DFT results

crystal  symmetry  case  theory  remark  surface formation energy [J m-2]  lab value
Li4Sr4Sb3As(101) surface  Pm  -  r2SCAN+rVV10  -  0.78  -
Tb2CdS4(311) surface  Fd-3m  -  r²SCAN  -  0.74  -
Zn13InAsS13(02-21) surface  R3  -  r²SCAN  may be polar  0.73  -
YSi3(041) surface  Cmcm  -  r2SCAN+rVV10  -  1.17  -
Nd3Y2Ge3(10-12) surface  P63/mcm  -  r²SCAN  -  1.04  -
NaY2F7(10-14) surface  R-3m  -  r²SCAN  -  0.54  -
NbCoSi(331) surface  F-43m  ISPIN = 1  r²SCAN  may be polar  2.86  -
CsRbSn2O3(0001) surface  R-3m  -  r²SCAN  -  0.22  -
Fe6Ga  R-3m  (11-20) surface  r²SCAN  -  2.25  -
K3GdBr6  P21/c  (100) surface  r²SCAN  -  0.18  -
pyrite platinum pernitride(201) surface  -  -  r²SCAN  perhaps lowered by a distortion  1.98  -
La2Mo3O12  C2/c  (010) surface  r²SCAN  -  0.48  -
Li6TlSn8Br24(100) surface  C2  -  r²SCAN  -  0.06  -
magnesium orthosilicate(110) surface  Fd-3m  -  r2SCAN+rVV10  -  2.16  -
Ag8InAl6MoF32(001) surface  P-1  -  r²SCAN  -  0.37  -
Hf2WC3(10-11) surface  P63/mmc  -  r²SCAN  -  2.98  -
β-yttrium pyrosilicate(132) surface  -  -  r²SCAN  -  1.25  -
ZnGa2GeAs4(110) surface  I-4  -  r²SCAN  may be polar  0.75  -
Ni16Ge14BAs  Pm  (10-1) surface, no spin  r²SCAN  -  1.38  -
Ti3Au3C2  P63/mmc  (0001) surface  r²SCAN  -  0.89  -
Na4CaSc(PO4)3(11-23) surface  R3c  -  r²SCAN  perhaps lowered by a distortion  0.70  -
Y2MgGeO6(112) surface  P21/c  -  r²SCAN  -  1.45  -
Ca15Sc(BO3)(SeO3)15(100) surface  P1  -  r²SCAN  -  0.27  -
Cd3BeTe4(110) surface  Pmn21  -  r2SCAN+rVV10  -  0.38  -
copper metasilicate(210) surface  P4/mbm  -  r2SCAN+U+rVV10  -  0.24  -
Sr2Ca7N6(100) surface  Cm  -  r²SCAN  may be polar  0.72  -
ferroelectric orthorhombic zirconium dioxide(210) surface  -  -  r²SCAN  -  1.44  ZrO2 (monoclinic, P21/c): mean surface energy = 3.4 J/m² (surface enthalpy, anhydrous surface, averaged over facets, calorimetry on nanoparticles)
InAl3Sb4(310) surface  P-43m  -  r2SCAN+rVV10  -  0.80  -
barium sulfate(001) surface  I41/amd  -  r²SCAN  -  0.41  -
MgBe2S3(010) surface  Cmc21  -  r2SCAN+rVV10  -  0.72  -
In2Al5N4(0001) surface  P3m1  -  r²SCAN  -  0.23  -
Ga8Al7PbAs16(010) surface  Fmm2  -  r²SCAN  may be polar  0.68  -